crystal & symmetry & case & method & remark & formation energy [eV] \\
\hline
tetragonal VAu₆Ag & P4/mmm & neutral v_Au defect (next to 4 Ag and 8 Au), 32-atom host supercell, chemical potentials taken from the elemental phases & MACE-MPA-0 (machine-learned potential) & - & 0.6 \\
tetragonal CaSc₂In₉ & P4/mmm & neutral Caᵢ defect, 24-atom host supercell, chemical potentials taken from the elemental phases & DFT-HSE06 & doubtful: it includes the strain energy of another functional's geometry & 2.2 \\
rhombohedral Cs₄HgP₂ & R3̄m & neutral P_Hg defect, 28-atom host supercell, chemical potentials taken from the elemental phases & r2SCAN+rVV10 & doubtful: it includes the strain energy of another functional's geometry & 0.2 \\
rhombohedral Ta₃MoS₇Se & R3m & neutral V_Ta defect (site 3 of 3), 36-atom host supercell, chemical potentials taken from the elemental phases & OFR2 & doubtful: it includes the strain energy of another functional's geometry & 5.7 \\
trigonal Sr₂Ca₄La & P3m1 & neutral Sr_La defect, 28-atom host supercell, chemical potentials taken from the elemental phases & DFT-PBEsol & - & 0.0 \\
TiNbCo6 & Fm-3m & neutral Nb vacancy, 32-atom cell, from the pure elements & DFT-HSE06 & doubtful: it includes the strain energy of another functional's geometry & -7.7 \\
monoclinic In₅P₃Sb₂ & C2 & neutral P_Sb defect, 40-atom host supercell, chemical potentials taken from the elemental phases & DFT-r2SCAN & - & -0.2 \\
monoclinic Pt₄Sn & C2/c & neutral V_Sn defect, platinum-rich, 30 atoms/cell & DFT-PBEsol & - & 1.6 \\
tetragonal Cs₂RuCl₅Br & I4mm & neutral V_Ru defect, 36-atom host supercell, chemical potentials taken from the elemental phases & WC & - & 3.5 \\
tetragonal Ca₃HfPd₄ & P4/mmm & neutral Cᵢ defect, 32-atom host supercell, chemical potentials taken from the elemental phases & DFT-PBEsol & doubtful & 0.4 \\
monoclinic In₃Al₃As₄Sb₂ & Cm & neutral Sbᵢ defect, 36-atom host supercell, chemical potentials taken from the elemental phases & DFT-r2SCAN & doubtful & 3.4 \\
TiTaMo2Co12 & P-6m2 & neutral Ta-on-Mo antisite, 48-atom cell, from the pure elements & OFR2 & doubtful: it includes the strain energy of another functional's geometry & -0.7 \\
tetragonal Sc₂ZrIr₉ & P4/mmm & neutral V_Sc defect, 24-atom host supercell, chemical potentials taken from the elemental phases & DFT-HSE06 & doubtful: it includes the strain energy of another functional's geometry & 5.7 \\
Ca2BiO4 & Fd-3m & neutral Ca vacancy, 56-atom cell, from the pure elements & PBEsol+D3(BJ) & doubtful: it includes the strain energy of another functional's geometry & 7.3 \\
BaCo2Ga3 & Cmcm & neutral Ga vacancy (7-fold site), 24-atom cell, from the pure elements & PET-OMat-S (machine-learned potential) & - & 2.3 \\
tetragonal Sr₂Mg₂SiGe & P4mm & neutral V_Mg defect, 24-atom host supercell, chemical potentials taken from the elemental phases & r2SCAN+SOC & - & 2.0 \\